Simulation summary

Q: What does r²SCAN give for M-yttrium tantalate (C2/c)?
A: The mean on-site force constant Φii of Y is 217 N/m, the mean on-site force constant Φii of Ta is 621 N/m and the mean on-site force constant Φii of O is 234 N/m.

Task: estimate the r²SCAN result for HfNH (F-43m).
Answer: mean on-site force constant Φii of Hf 270 N/m, mean on-site force constant Φii of N 242 N/m and mean on-site force constant Φii of H 85 N/m